DFT results

optB86b-vdW on r2SCAN geometries run on trigonal ditantalum nitride (space group P-31m), solute V atoms, rich limits set by the pure elements or spontaneous vacancies, ignoring other compounds (remark: the same calculation in r2SCAN missed its lab check) finished: equilibrium activation energy Q for diffusion via Ta vacancies in the Ta-rich limit, measured from its lowest-energy site = 5.94 eV, N-rich equilibrium activation enthalpy of diffusion via V_Ta, with its most stable site as the zero of energy = 4.40 eV